Calculated properties

Within r²SCAN, an O atom (bonded to 4 In; 3.02 Å from the defect) at interstitial H (charge -1; as H on metal; nearest metals In at 1.7 Å, Zn at 2.2 Å, Ga at 3.0 Å, In at 3.1 Å and In at 3.5 Å) in amorphous In-Ga-Zn oxide (In:Ga:Zn = 10:1:1) (remark: such values missed their lab check; a learned potential made the glass; usually not the lowest form at this charge; includes a lasting rearrangement of the glass) is found to have a nuclear quadrupole coupling constant C_Q of ¹⁷O of -3.18 MHz and a quadrupolar asymmetry parameter ηQ of 0.11.

Within HSE06, a nearest-neighbor Ti_Mg–v_Mg pair in rock salt MgO (charge +2, spin 1, about C2v symmetry, nucleus: O with 6 Mg at 2.08 to 2.14 Å, 2.95 Å from the atom with the most spin, mean of 4 alike) (remark: HSE06, which gave the structure, may spread the hole too far) is found to have a p-orbital spin population in the atom's PAW sphere of 0.025 electrons.